Formula, Symmetry, Method, Mean atomic volume [Å³ per atom]
Cs6O(NO3)(N3)3, "R-3c, rhombohedral", r2SCAN+rVV10, 23
BaAl2TeO6, "P-1, triclinic", r²SCAN, 14
YCu5O4, "C2/c, monoclinic", r²SCAN, 13
Zn2In2NbN5, "P21, monoclinic", r²SCAN, 14
Cr5CoGa3, I4mm, GGA-PBEsol, 12
NaBaTiTaO6, F-43m, HSE, 12
Ca2Fe2TaN5, "P21, monoclinic", r²SCAN, 14
BaAlSn3, "P2/m, monoclinic", r²SCAN, 31